{"compound": "[In(HO2)(H2O)5]²⁺ in aqueous solution", "system": "octahedral, singlet, ligand bound by 1 O, protonated at O; ligand, in any protonation state: peroxide", "method": "B3LYP-D4/C-PCM with no outer waters", "bond length between In and the ligand O atom [Å]": 2.101, "distance from In to the nearest coordinated water oxygen [Å]": 2.211, "max. indium–water bond length r(In–O_w) [Å]": 2.240}